## InAlB2N4 (space group Pmm2), neutral N vacancy (next to 1 Al, 2 B and 1 In), 32-atom cell, from the pure elements
HSE06 results
remark: doubtful: it includes the strain energy of another functional's geometry
E$_{form}$: 1.2 eV

## tetragonal ordered Cd$_{0.25}$Hg$_{0.5}$Zn$_{0.25}$Te (space group P$\bar{4}$2m, #111), neutral Zn-on-Hg antisite defect, relative to the pure elements, supercell of 32 atoms
PBEsol results
E$_{form}$: -0.5 eV

## orthorhombic Sr$_2$Bi$_3$ (space group Pnna, #52), neutral interstitial O atom, supercell size: 40 atoms, chemical potential limit: Bi-rich
MACE-MPA-0 (machine-learned potential) results
E$_{form}$: -2.7 eV

## γ-VH$_2$ (space group Fm$\bar{3}$m, #225), neutral vacancy on the H sublattice, supercell size: 24 atoms, chemical potential limit: V-rich
HSE06 results
remark: doubtful: it includes the strain energy of another functional's geometry
E$_{form}$: 0.1 eV

## tetragonal Ba$_4$BiSe$_2$ (space group I4$_1$/amd, #141), neutral vacancy on the Se sublattice, relative to the pure elements, supercell of 28 atoms
r2SCAN+SOC results
E$_{form}$: 4.9 eV

## YPd2Al (space group P63/mmc), neutral Y-on-Al antisite, 32-atom cell, from the pure elements
LAK results
remark: doubtful: it includes the strain energy of another functional's geometry
E$_{form}$: 1.4 eV

## monoclinic Pb$_4$SnSe$_4$Te (space group Cm, #8), neutral Sn-on-Se antisite defect (site 2 of 4), relative to the pure elements, supercell of 30 atoms
HSE06 results
remark: doubtful: it includes the strain energy of another functional's geometry
E$_{form}$: 3.1 eV

## K2MgC2O6 (space group R-3m), neutral O vacancy, 44-atom cell, from the pure elements
HSE06 results
remark: doubtful: it includes the strain energy of another functional's geometry
E$_{form}$: 5.0 eV

## tetragonal Mg$_9$InSn$_2$ (space group P4/mmm, #123), neutral Sn self-interstitial, relative to the pure elements, supercell of 24 atoms
AM05 results
remark: doubtful: it includes the strain energy of another functional's geometry
E$_{form}$: 2.5 eV

## rhombohedral Sc$_5$Ti$_3$N$_8$ (space group R$\bar{3}$m, #166), neutral Ti-on-Sc antisite defect (site 3 of 3), relative to the pure elements, supercell of 32 atoms
r2SCAN+D3(BJ) results
E$_{form}$: 0.8 eV

## rhombohedral Sc$_4$RuInGa$_2$ (space group R$\bar{3}$m, #166), neutral In-on-Sc antisite defect (8-fold site), relative to the pure elements, supercell of 32 atoms
HSE06 results
remark: doubtful: it includes the strain energy of another functional's geometry
E$_{form}$: 1.8 eV

## rhombohedral K$_2$SnTeO$_6$ (space group R3, #146), neutral vacancy on the O sublattice (site 2 of 2), relative to the pure elements, supercell of 30 atoms
HSE06 results
E$_{form}$: 2.9 eV

## tetragonal La$_6$YS$_8$ (space group I4/mmm, #139), neutral vacancy on the La sublattice, relative to the pure elements, supercell of 30 atoms
HSE06 results
remark: doubtful: it includes the strain energy of another functional's geometry
E$_{form}$: 2.6 eV

## CuB2SnO6 (space group P-1, triclinic), neutral B-site vacancy, 30-atom cell, chemical potentials of the pure elements
PBEsol results
E$_{form}$: 9.2 eV

## trigonal LaYGa$_2$Al$_2$ (space group P$\bar{3}$m1, #164), neutral La self-interstitial, relative to the pure elements, supercell of 24 atoms
HSE06 results
remark: doubtful: it includes the strain energy of another functional's geometry
E$_{form}$: 2.1 eV

## Ti6NO2 (space group P-31m), neutral O interstitial, 27-atom cell, from the pure elements
BLYP results
remark: doubtful: it includes the strain energy of another functional's geometry
E$_{form}$: -4.7 eV

## orthorhombic ordered Rb$_{0.8}$K$_{0.2}$I (space group Immm, #71), neutral vacancy on the Rb sublattice (site 2 of 2), relative to the pure elements, supercell of 30 atoms
HSE06 results
remark: doubtful: it includes the strain energy of another functional's geometry
E$_{form}$: 5.0 eV

## monoclinic BaZrSiO$_5$ (space group C2/c, #15), neutral vacancy on the O sublattice (site 2 of 3), relative to the pure elements, supercell of 32 atoms
r2SCAN results
E$_{form}$: 6.5 eV

## trigonal Ga$_6$N$_2$P$_3$As (space group P3m1, #156), neutral vacancy on the N sublattice (site 1 of 2), relative to the pure elements, supercell of 36 atoms
SevenNet-l3i5 (machine-learned potential) results
E$_{form}$: 0.8 eV

## NbWS2Se2 (space group P3m1), neutral W interstitial, 48-atom cell, from the pure elements
optB88-vdW results
E$_{form}$: 5.1 eV

## rhombohedral Ta$_2$VFe$_3$ (space group R$\bar{3}$m, #166), neutral vanadium-on-Fe antisite defect, relative to the pure elements, supercell of 24 atoms
optPBE-vdW results
remark: doubtful: it includes the strain energy of another functional's geometry
E$_{form}$: 0.1 eV

## rhombohedral Y$_2$Rh$_3$Cu (space group R$\bar{3}$m, #166), neutral vacancy on the Cu sublattice, relative to the pure elements, supercell of 24 atoms
vdW-DF2 results
remark: doubtful: it includes the strain energy of another functional's geometry
E$_{form}$: 1.0 eV

## hexagonal FrYPo$_2$ (space group P6$_3$/mmc, #194), neutral interstitial H atom, relative to the pure elements, supercell of 32 atoms
r2SCAN results
E$_{form}$: 1.5 eV

## Sc3ZrO6 (space group P21/m), neutral Sc vacancy (site 1 of 3), 40-atom cell, from the pure elements
TM results
remark: doubtful: it includes the strain energy of another functional's geometry
E$_{form}$: 3.6 eV

## cubic ScAgZn$_2$ (space group Fm$\bar{3}$m, #225), neutral Sc-on-Ag antisite defect, relative to the pure elements, supercell of 32 atoms
r2SCAN results
E$_{form}$: 0.0 eV

## Ga2NP (space group Cm), neutral P-on-Ga antisite (site 3 of 4), 32-atom cell, from the pure elements
PBEsol results
remark: doubtful
E$_{form}$: 1.6 eV

## monoclinic ordered Cd$_{0.4}$Zn$_{0.6}$S$_{0.2}$Se$_{0.8}$ (space group C2, #5), neutral Se-on-S antisite defect, relative to the pure elements, supercell of 40 atoms
r2SCAN+D3(BJ) results
E$_{form}$: 0.3 eV

## Hf3SSeTe4 (space group P3m1, trigonal), neutral Te-site vacancy (site 3 of 4), 36-atom cell, chemical potentials of the pure elements
HSE06+D3(BJ) results
remark: doubtful: it includes the strain energy of another functional's geometry
E$_{form}$: 4.0 eV

## rhombohedral Ba$_8$AuAg$_3$ (space group R$\bar{3}$m, #166), neutral vacancy on the Ba sublattice (next to 3 Ag), relative to the pure elements, supercell of 24 atoms
vdW-DF-cx results
remark: doubtful: it includes the strain energy of another functional's geometry
E$_{form}$: 1.7 eV

## cubic ZnGaBi (space group F$\bar{4}$3m, #216), neutral interstitial H atom, relative to the pure elements, supercell of 24 atoms
MS-PBEl results
remark: doubtful: it includes the strain energy of another functional's geometry
E$_{form}$: 0.9 eV

## Ti4AuSbN2 (space group P-6m2), neutral Sb vacancy, 32-atom cell, from the pure elements
PBEsol results
remark: doubtful: the cell, or its vacuum, may be too small for this result
E$_{form}$: 0.6 eV

## tetragonal Ru$_5$CoAl$_6$ (space group P4/mmm, #123), neutral interstitial N atom, relative to the pure elements, supercell of 24 atoms
r2SCAN results
E$_{form}$: 0.5 eV